C2H6Hg in P21/c; r2SCAN; calculated band gap 4.4 eV
CuMnGaS<sub>3</sub> in P1, moments aligned ↑↑↓↓; PBEsol; maximum local spin moment 4.120 μB; relative total energy (ferromagnetic start = 0) -11.96 meV per Mn atom
Sc<sub>4</sub>Pt<sub>3</sub>In in R-3m; OFR2; formation enthalpy -1.0 eV atom⁻¹
YSc<sub>2</sub>InN<sub>4</sub> in Cm; PBEsol; polycrystalline shear wave velocity 4.460 km/s; Θ<sub>D</sub> (elastic) 637.3 K
Cr<sub>2</sub>P<sub>2</sub>O<sub>7</sub> in P2<sub>1</sub>/c; HSE06; net spin moment 0.7 μ_B/atom
CuInSe2 in P-4m2; HSE06; calculated band gap 0.7 eV [lab value: CuInSe2 (phase not stated): band gap = 1.01 eV (300 K, slightly Cu-poor, about 23% Cu)]
NbRu<sub>5</sub>NiAl<sub>5</sub> in I-4m2; r2SCAN+rVV10; DOS near E<sub>F</sub> (about ±0.4 eV) 0.423 states/eV per atom
BaW<sub>2</sub>O<sub>6</sub> in P-31m; r2SCAN; mass per unit volume 7.142 g cm⁻³; mean NN distance 2.056 Å; lattice parameter a 5.424 Å; cell length c 5.485 Å; average Ba-site bond length (6 nearest neighbors) 2.726 Å
Lu<sub>2</sub>GeTe in I-42d; r2SCAN; mass per unit volume 6.442 g cm⁻³; mean NN distance 2.778 Å; lattice parameter a 6.551 Å; cell length c 13.22 Å; average Lu-site bond length (4 nearest neighbors) 2.853 Å
Mg<sub>4</sub>Sn<sub>3</sub> in Immm, at p = 1.5 GPa; r2SCAN+SOC; DOS near E<sub>F</sub> (about ±0.2 eV) 0.362 states/eV per atom
ordered Cd<sub>0.75</sub>Zn<sub>0.25</sub>Se in C2/m; r2SCAN; formation enthalpy -0.6 eV atom⁻¹
1T-NbSe<sub>2</sub>; r2SCAN+D3(BJ); formation enthalpy -1.0 eV atom⁻¹
Ni<sub>3</sub>Cu<sub>7</sub> in C2/m, under biaxial strain of +1% in the (010) plane; r2SCAN; calculated band gap 0.0 eV
SrGe<sub>2</sub>P<sub>2</sub> in R-3m, uniaxially strained by -1.5% along [0001]; r2SCAN+rVV10; lattice parameter a 3.888 Å; cell length c 24.77 Å; mass per unit volume 4.529 g cm⁻³; mean NN distance 2.616 Å; shortest Ge–neighbor distance in the first coordination shell 2.515 Å; distance from Ge to its farthest first-shell neighbor 2.515 Å
Sc2Se2Te in Immm, -1% biaxial strain in the (001) plane; HSE06; calculated band gap 1.4 eV
In<sub>3</sub>GaS<sub>4</sub>Te<sub>2</sub> in Cm, at p = 6 GPa; r2SCAN (remark: doubtful: the average over energy may be far from the value at the Fermi level itself, and can even change the other way); DOS near E<sub>F</sub> (about ±0.2 eV) 0.054 states/eV per atom